DFT results

TiN (space group Fm-3m), cleavage along a (100) plane doped with Hf at Ti sites, 2.79 Hf/nm² (1 per 4 in-plane primitive cells), charge-neutral cell, cleaved between planes 2.12 Å apart, Ti and N in the outermost layer of both faces by DFT-r2SCAN → rigid separation energy (at a rigid opening of 0.25 Å) 0.454 J/m², rigid separation energy (at a rigid opening of 0.38 Å) 0.840 J/m², rigid separation energy (at a rigid opening of 0.45 Å) 1.052 J/m², rigid separation energy (at a rigid opening of 0.65 Å) 1.615 J/m², rigid separation energy (at a rigid opening of 0.9 Å) 2.175 J/m², rigid separation energy (at a rigid opening of 1.4 Å) 2.798 J/m²
Si on Hf's site near the interface of HfO2 on Si(001), 6.2 Å into the amorphous HfO2 from interface 1, the upper (001) face of Si against HfO2, at a site bonded to 6 O by HISS (remark: one site in one model; shallow levels aren't counted) → stable charge across the gap of Si 0.00 e
NbC (space group Fm-3m), La in solid solution, rich limits from the elemental reference phases or the onset of spontaneous vacancy formation, neglecting secondary compound phases by optB86b-vdW on r2SCAN geometries (remark: the same calculation in r2SCAN missed its lab check; may not be converged with the cell's size; this route is in doubt) → equilibrium activation energy of diffusion by Nb vacancies, from its most stable site (Nb-rich) 7.29 eV, equilibrium activation energy of diffusion by Nb vacancies, from its most stable site (C-rich) 7.17 eV
ZrSiO₄ (space group I4₁/amd), hydrogen-hydrogen pair (Hᵢ–Hᵢ), charge -1, spin 1/2, about C1 symmetry, nucleus: Zr with 8 O at 2.19 to 2.33 Å and 1 H at 2.31 Å, with the most spin by DD-PBE0 on HSE06 geometries (remark: this charge is never the stable one) → net spin on the atom (in its Voronoi cell) 0.595 electrons
a single Co adatom on Cu(111) with Co in a quarter of its top layer by transition-state theory on RPBE with PBEsol's prefactor (remark: not checked against measurements; the added element's arrangement is assumed) → rate per path of hopping in the easiest direction (25 °C) 730 s⁻¹, rate per path of hopping in the easiest direction (100 °C) 58000 s⁻¹, rate per path of hopping in the easiest direction (250 °C) 8.5e+06 s⁻¹, rate per path of hopping in the easiest direction (400 °C) 1.4e+08 s⁻¹
bare (-111) surface of monoclinic HfO₂, C atom (in C9H17N2Zr; bonded to 3 H and N; 1.7 Å above the adsorbate-free surface's top heavy atom; one of 3 alike) of the adsorbed product of the step ZrCp(NMe2)3 → Zr(C5H5)(NMe2)2* + NMe2*, adsorption density 0.76 nm⁻² by HSE06 ΔSCF on r2SCAN+rVV10 geometries (remark: not checked against measurements; the product may have lower forms) → core-level C 1s binding-energy shift (relative to C bonded to 3 H and N in gaseous ZrCp(NMe2)3) -0.07 eV
HfZrO4 (space group Pc), Pt on Hf's site, polar orthorhombic phase, Hf and Zr in alternate (001) planes, charge -3, spin 1/2, about C1 symmetry, nucleus: O with 2 Zr at 2.08 to 2.13 Å and 1 Hf at 2.14 Å, 2.71 Å from the atom with the most spin by r2SCAN on HSE06 geometries (remark: this charge is never the stable one) → quadrupole coupling eQVzz/h of ¹⁷O -1.35 MHz, net spin on the atom (in its Voronoi cell) 0.012 electrons
Co diffusion along the coincidence interface of Ru(0001) with Si-terminated 3C-SiC(111), 4:3 lattice match, 30° rotation, strains of 1.4% and 1.4% in SiC by DFT-PBEsol (remark: the same calculation in r2SCAN missed its lab check; an idealized interface) → migration barrier of the pair of substitutional Co and a vacancy on Ru sites (along [2-1-10]) 1.66 eV, migration barrier of the pair of substitutional Co and a vacancy on Ru sites (along [01-10]) 1.66 eV, migration barrier of the Co interstitial or interstitialcy (along [2-1-10]) 1.01 eV, migration barrier of the Co interstitial or interstitialcy (along [01-10]) 1.01 eV